Calculated properties

crystal, system, theory, remark, result
an isolated pair of neutral Na and Lu atoms, "lowest electronic state found, classical scattering by the repulsive part of the potential, by centre-of-mass energy", scalar-relativistic MP2, not checked against measurements, momentum transfer cross-section σ_mt at a collision energy of 100 eV 3.55 Å²; momentum transfer cross-section σ_mt at a collision energy of 300 eV 2.04 Å²; momentum transfer cross-section σ_mt at a collision energy of 1000 eV 1.06 Å²; momentum transfer cross-section σ_mt at a collision energy of 3000 eV 0.529 Å²
isolated Xe⁰–Ba⁰ atom pair, "collision treated classically, repulsive wall only, lowest state found, as a function of relative translational energy", scalar-relativistic Hartree-Fock, not checked against measurements, momentum transfer cross-section σ_mt at a collision energy of 100 eV 7.31 Å²; momentum transfer cross-section σ_mt at a collision energy of 300 eV 4.29 Å²; momentum transfer cross-section σ_mt at a collision energy of 1000 eV 2.25 Å²; momentum transfer cross-section σ_mt at a collision energy of 3000 eV 1.17 Å²
isolated Ge⁰–Hf⁰ atom pair, "collision treated classically, repulsive wall only, lowest state found, as a function of relative translational energy", scalar-relativistic CCSD(T), "not checked against measurements; less sure, as one determinant describes the pair poorly", momentum transfer cross-section σ_mt at a collision energy of 100 eV 4.57 Å²
isolated B⁰–Y⁰ atom pair, "collision treated classically, repulsive wall only, lowest state found, as a function of relative translational energy", scalar-relativistic CCSD(T), not checked against measurements, momentum transfer cross-section σ_mt at a collision energy of 100 eV 2.43 Å²; momentum transfer cross-section σ_mt at a collision energy of 300 eV 1.35 Å²; momentum transfer cross-section σ_mt at a collision energy of 1000 eV 0.597 Å²; momentum transfer cross-section σ_mt at a collision energy of 3000 eV 0.247 Å²
isolated Y⁰–Au⁰ atom pair, "collision treated classically, repulsive wall only, lowest state found, as a function of relative translational energy", scalar-relativistic r2SCAN, not checked against measurements, momentum transfer cross-section σ_mt at a collision energy of 100 eV 5.14 Å²; momentum transfer cross-section σ_mt at a collision energy of 300 eV 3.38 Å²; momentum transfer cross-section σ_mt at a collision energy of 1000 eV 1.98 Å²; momentum transfer cross-section σ_mt at a collision energy of 3000 eV 1.09 Å²
isolated Li⁰–Ti⁰ atom pair, "collision treated classically, repulsive wall only, lowest state found, as a function of relative translational energy", scalar-relativistic MP2, not checked against measurements, momentum transfer cross-section σ_mt at a collision energy of 100 eV 1.60 Å²; momentum transfer cross-section σ_mt at a collision energy of 300 eV 0.750 Å²; momentum transfer cross-section σ_mt at a collision energy of 1000 eV 0.293 Å²; momentum transfer cross-section σ_mt at a collision energy of 3000 eV 0.103 Å²
an isolated pair of neutral K and Ag atoms, "lowest electronic state found, classical scattering by the repulsive part of the potential, by centre-of-mass energy", scalar-relativistic r2SCAN, not checked against measurements, momentum transfer cross-section σ_mt at a collision energy of 100 eV 4.07 Å²; momentum transfer cross-section σ_mt at a collision energy of 300 eV 2.48 Å²; momentum transfer cross-section σ_mt at a collision energy of 1000 eV 1.35 Å²; momentum transfer cross-section σ_mt at a collision energy of 3000 eV 0.666 Å²
isolated H⁰–Li⁰ atom pair, "collision treated classically, repulsive wall only, lowest state found, as a function of relative translational energy", scalar-relativistic LDA, not checked against measurements, momentum transfer cross-section σ_mt at a collision energy of 100 eV 0.213 Å²; momentum transfer cross-section σ_mt at a collision energy of 300 eV 0.0570 Å²
isolated V⁰–Ag⁰ atom pair, "collision treated classically, repulsive wall only, lowest state found, as a function of relative translational energy", scalar-relativistic LDA, not checked against measurements, momentum transfer cross-section σ_mt at a collision energy of 100 eV 3.97 Å²; momentum transfer cross-section σ_mt at a collision energy of 300 eV 2.48 Å²; momentum transfer cross-section σ_mt at a collision energy of 1000 eV 1.38 Å²; momentum transfer cross-section σ_mt at a collision energy of 3000 eV 0.719 Å²
isolated Li⁰–K⁰ atom pair, "collision treated classically, repulsive wall only, lowest state found, as a function of relative translational energy", scalar-relativistic PBE0, not checked against measurements, momentum transfer cross-section σ_mt at a collision energy of 100 eV 1.74 Å²; momentum transfer cross-section σ_mt at a collision energy of 300 eV 0.759 Å²; momentum transfer cross-section σ_mt at a collision energy of 1000 eV 0.283 Å²; momentum transfer cross-section σ_mt at a collision energy of 3000 eV 0.0919 Å²
an isolated pair of neutral N and Si atoms, "lowest electronic state found, classical scattering by the repulsive part of the potential, by centre-of-mass energy", scalar-relativistic ωB97M-V, not checked against measurements, momentum transfer cross-section σ_mt at a collision energy of 100 eV 1.96 Å²; momentum transfer cross-section σ_mt at a collision energy of 300 eV 0.980 Å²; momentum transfer cross-section σ_mt at a collision energy of 1000 eV 0.410 Å²
an isolated pair of neutral Mn and Cd atoms, "lowest electronic state found, classical scattering by the repulsive part of the potential, by centre-of-mass energy", scalar-relativistic CCSD(T), "not checked against measurements; less sure, as one determinant describes the pair poorly", momentum transfer cross-section σ_mt at a collision energy of 100 eV 4.38 Å²; momentum transfer cross-section σ_mt at a collision energy of 300 eV 2.61 Å²; momentum transfer cross-section σ_mt at a collision energy of 1000 eV 1.41 Å²; momentum transfer cross-section σ_mt at a collision energy of 3000 eV 0.754 Å²